{"formula": "InAsO4", "sg": "Cmmm", "xc": "PBEsol", "average volume per atom [A^3/atom]": 11.1}
{"formula": "SnSi (tin silicide)", "sg": "Cm", "xc": "r2SCAN+D3(BJ)", "average volume per atom [A^3/atom]": 26.6}
{"formula": "Mg2HgZn2O5", "sg": "R3m", "xc": "optPBE-vdW", "average volume per atom [A^3/atom]": 13.3}
{"formula": "MgHgS2", "sg": "Pmn21", "xc": "PBEsol", "average volume per atom [A^3/atom]": 23.9}
{"formula": "Sc6AlN7 (scandium aluminum nitride)", "sg": "Immm", "xc": "HSE06", "average volume per atom [A^3/atom]": 10.9}
{"formula": "RhCu5 intermetallic", "sg": "P4/mmm", "xc": "HSEsol", "average volume per atom [A^3/atom]": 11.8}
{"formula": "NbRuCu2 intermetallic", "sg": "P4/mmm", "xc": "SCAN", "average volume per atom [A^3/atom]": 13.6}
{"formula": "GeSi3", "sg": "I-42d", "case": "-1.5% strain applied along the [100] axis", "xc": "HSE06", "average volume per atom [A^3/atom]": 20.6}